Boltzmann equation in r2SCAN+U predicts that Ba4Cu2Sc2O9 [Fmmm, #69] has a share of the lattice thermal conductivity that is tunnelling between modes at 300 K by the Boltzmann equation in r2SCAN+U of 14.27 % and a mean width of the phonons, as a share of their frequency, in r2SCAN+U at 300 K of 3.8 %.